Simulation summary

| Compound | Symmetry | Method | Remark | Mixing enthalpy with respect to P213 IrAsTe and P213 IrAsSe [meV per atom] |
|---|---|---|---|---|
| As2 Ir2 Se1 Te1 | P2_1, monoclinic | SCAN0 | doubtful: it includes the strain energy of another functional's geometry | 29.73 |
| As4 Ir4 Se1 Te3 | R3, rhombohedral | vdW-DF-cx | doubtful: it includes the strain energy of another functional's geometry | 20.16 |